DFT results

According to r2SCAN, of the electrons alone, at long wavelengths, trigonal Ba₃PaTa₅O₁₈ in P321 has a refractive index anisotropy (Δn) of 0.261 and a n of 1.930.
At the HSE06, on the structure from r2SCAN, of the electrons alone, at long wavelengths level, monoclinic Gd₂O₂(SO₄) in C2/c shows a refractive index anisotropy (Δn) of 0.077 and a n of 1.861.
According to HSE06, of the electrons alone, at long wavelengths, trigonal Ca₃Ga₃TaSi₂O₁₄ in P321 has a refractive index anisotropy (Δn) of 0.057 and a n of 1.768.
According to HSE06, of the electrons alone, at long wavelengths, monoclinic ZnHfTa₂O₈ in C2/c has a refractive index anisotropy (Δn) of 0.096 and a n of 2.084.
At the r2SCAN, of the electrons alone, at long wavelengths level, tetragonal YPaO₄ in I4₁/amd shows a refractive index anisotropy (Δn) of 0.049 and a n of 2.238.